DFT results

1. amorphous SiO2 with 4.1 OH per nm², reaction O-[C3H9Si]* + Al(iBu)3 → O-Al(iBu)2* + [C3H9Si]iBu (Al(iBu)3 = triisobutylaluminium) at a full inhibitor layer of (dimethylamino)trimethylsilane (bound by SiMe3(NMe2) + H* → SiC3H9* + C2H7N; 2.8 per nm²), less one molecule per cell,, 1.45 nm² cell: r2SCAN+rVV10 (remark: one patch of a glass that a learned potential made; the slab has a lower form) q$_{Bader}$ of the reacting O atom at the transition state -1.64 e, q$_{Bader}$ of the reacting Si atom at the transition state 2.80 e, q$_{Bader}$ of the reacting Al atom at the transition state 2.41 e, q$_{Bader}$ of the reacting C atom at the transition state -0.60 e
2. amorphous HfO$_{2}$ with 6.7 OH per nm², functionalized through O-H* + Ru(cymene)(chd) → O-Ru(cymene)(chd·H)*, chd = cyclohexadiene, reaction Ru(cymene)(chd·H)* + H2 → RuH(cymene)(chd·H)* + H* (with that H on an atom that held the fragment), A = 1.19 nm² per cell: r2SCAN+rVV10 (remark: one patch of a glass that a learned potential made) q$_{Bader}$ of the reacting O atom at the transition state -1.17 e, q$_{Bader}$ of the reacting Ru atom at the transition state 0.76 e